Computed values

* TiP2O7 (space group P21/c): r2SCAN Ti 3d orbital occupancy per atom 1.9, DOS-weighted average of E − E_VBM over occupied Ti 3d states -3.83 eV, P 3p orbital occupancy per atom 1.0, DOS-weighted average of E − E_VBM over occupied P 3p states -5.26 eV, O 2p orbital occupancy per atom 5.0, DOS-weighted average of E − E_VBM over occupied O 2p states -2.84 eV
* Zr5TiAl3 (space group P63/mcm): r2SCAN Bader volume averaged over Zr sites 18.6 Å³, Bader volume averaged over Ti sites 16.1 Å³, Bader volume averaged over Al sites 23.8 Å³
* Ru6TaSc5 (space group #65): r2SCAN resistivity–mean free path product along the worst axis 9.34 ×10⁻¹⁶ Ω m²
* SrBaCl4 (space group #166): r2SCAN+rVV10 shifted to the HSE06 gap long-wavelength refractive index 1.70, electronic contribution to the dielectric constant 2.88, real refractive index (589 nm) 1.72, long-wavelength refractive-index anisotropy 0.001, Δn at 589 nm 0.001, Abbe number (ν_d) 49
* YPSe4 (space group #2): r2SCAN+rVV10 formation energy -0.99 eV/atom
* InAg2Sc2 (space group #127): r2SCAN colour parameter L* 79, redness (a*) -4, b* 6, chroma C* 8
* Cu2MgCaGe2 (space group #164): r2SCAN formation energy -0.37 eV/atom
* La3NiZn3 (space group Imm2): r2SCAN imaginary part of the interband dielectric function at 3 eV 8.8, imaginary part of the interband dielectric function at 5 eV 6.1
* Bi2Zr8S (space group #12): r2SCAN S 3p orbital occupancy per atom 4.5, mean energy of the filled sulfur 3p states measured from the Fermi level -5.76 eV
* Tl2GeF7 (space group P1): r2SCAN E above hull 44 meV per atom, crystal binding energy relative to isolated atoms 3.77 eV/atom, theoretical density 5.88 g/cc, formation energy with SOC -2.309 eV/atom
* PtCoLa2C (space group #123): r2SCAN shear modulus G 37.9 GPa, Young's modulus 101 GPa, ν 0.33, theoretical density 8.83 g/cc, incompressibility K 101 GPa, universal elastic anisotropy (A_U) 3.0
* (NH4)2Nd2(CO3)(C2O4)3·2H2O (space group #2): r2SCAN+rVV10 C24 6.0 GPa, C25 -9.3 GPa, C26 -3.8 GPa, C34 -8.5 GPa, C35 -0.4 GPa, C36 -0.5 GPa